kyawthuite (BiSbO4), neutral Sb antisite on the Bi site, 36-atom cell, from the pure elements
functional: PBE+D3
remark: doubtful: it includes the strain energy of another functional's geometry
defect formation energy: -0.04 eV

NaLiNb2O6 (space group R3, No. 146), neutral Na-site vacancy, 40-atom cell, from the pure elements
functional: PET-OMat-S (machine-learned potential)
defect formation energy: 3.49 eV

VWSi2C4 (space group P3m1, No. 156), neutral Si-site vacancy (site 2 of 2), 32-atom cell, from the pure elements
functional: PBE+rVV10L
remark: doubtful: it includes the strain energy of another functional's geometry
defect formation energy: 4.13 eV

NbSeTe (space group P-6m2, No. 187), neutral Se antisite on the Te site, 24-atom cell, from the pure elements
functional: MACE-MPA-0 (machine-learned potential)
remark: doubtful: it includes the strain energy of another functional's geometry
defect formation energy: -0.80 eV

CsCl-type TlI (space group Pm-3m, No. 221), neutral native I interstitial, 32-atom cell, I-rich
functional: LDA
defect formation energy: 1.12 eV

Zr2Nb3CN4 (space group Cm, No. 8), neutral N-site vacancy (site 3 of 4), 30-atom cell, from the pure elements
functional: vdW-DF2
remark: doubtful: it includes the strain energy of another functional's geometry
defect formation energy: 2.54 eV

Sc3In2N5 (space group R-3m), neutral N vacancy (next to 6 Sc), 30-atom cell, from the pure elements
functional: PET-OMat-S (machine-learned potential)
defect formation energy: 3.68 eV

CsRbTeBr6 (space group F-43m, No. 216), neutral Rb-site vacancy, 36-atom cell, from the pure elements
functional: PBE+D3
remark: doubtful: it includes the strain energy of another functional's geometry
defect formation energy: 5.31 eV

BiIn2GaO6 (space group R3, No. 146), neutral In-site vacancy (site 1 of 2), 30-atom cell, from the pure elements
functional: PET-OMat-S (machine-learned potential)
defect formation energy: 5.38 eV

HfZr2S6 (space group P-3m1, No. 164), neutral Zr antisite on the Hf site, 36-atom cell, from the pure elements
functional: rev-vdW-DF2
defect formation energy: 0.06 eV

Ge3Si11 (space group Cm, No. 8), neutral Ge-site vacancy (site 2 of 3), 56-atom cell, Ge-rich
functional: r²SCAN
defect formation energy: 3.80 eV

Sn5SiGe6 (space group P31m, No. 157), neutral Sn-site vacancy (site 1 of 2), 36-atom cell, from the pure elements
functional: PBE+rVV10L
remark: doubtful: it includes the strain energy of another functional's geometry
defect formation energy: 1.75 eV

GaAl5AsP5 (space group Pmm2, No. 25), neutral Al antisite on the P site (next to 2 Al and 2 Ga), 24-atom cell, from the pure elements
functional: r²SCAN
remark: doubtful: it includes the strain energy of another functional's geometry
defect formation energy: 3.87 eV

Al2SeS, neutral Al antisite on the Se site in a sheet, 36-atom cell, from the pure elements
functional: PBEsol
defect formation energy: 3.92 eV

GeSi5 (space group I-4m2), neutral Ge vacancy, 30-atom cell, Si-rich
functional: PBEsol
defect formation energy: 3.31 eV

C15 NbCo2 (space group Fd-3m, No. 227), neutral Co-site vacancy, 24-atom cell, Nb-rich
functional: PBE
defect formation energy: 1.82 eV

CdZnAsCl (space group R3m, No. 160), neutral Cd antisite on the Zn site, 28-atom cell, from the pure elements
functional: PET-OMat-S (machine-learned potential)
defect formation energy: 0.28 eV

Sn2SeS3, neutral Sn antisite on the Se site in a sheet, 36-atom cell, from the pure elements
functional: LDA
remark: doubtful: it includes the strain energy of another functional's geometry
defect formation energy: 1.35 eV

TiIrO4 (space group Cmmm, No. 65), neutral Ti antisite on the Ir site, 24-atom cell, from the pure elements
functional: PET-MAD-S 1.6 (machine-learned potential)
defect formation energy: -7.26 eV

HfZr2TiO8 (space group Cmm2, No. 35), neutral O-site vacancy (site 4 of 4), 24-atom cell, from the pure elements
functional: SevenNet-0 (machine-learned potential)
defect formation energy: 5.40 eV

NbO2 (space group I4_1/a, No. 88), neutral Nb-site vacancy, 24-atom cell, O-rich
functional: PBE
remark: doubtful
defect formation energy: -5.18 eV

Cd4S3Se (space group Pmm2), neutral Se vacancy, 32-atom cell, from the pure elements
functional: PBE
defect formation energy: 2.61 eV

TaWS4 (space group P-6m2, No. 187), neutral Ta-site vacancy, 24-atom cell, from the pure elements
functional: PBE
remark: doubtful: it includes the strain energy of another functional's geometry
defect formation energy: 5.33 eV

Ga3P2As (space group P-4m2, No. 115), neutral P antisite on the As site, 24-atom cell, from the pure elements
functional: PET-OMat-S (machine-learned potential)
defect formation energy: -0.20 eV